First-principles data

Q: What does DFT (PBEsol) give for the (001) face of orthorhombic TaRh2 (space group Pnma) (4.1 Å slab)?
A: The DOS near EF (about ±0.2 eV) is 0.657 states/eV per atom.

Q: What does r2SCAN+SOC give for the (11-20) face of rhombohedral YHfP2 (space group R-3m) (3.8 Å slab) (remark: doubtful)?
A: The DOS near EF (about ±0.2 eV) is 0.491 states/eV per atom.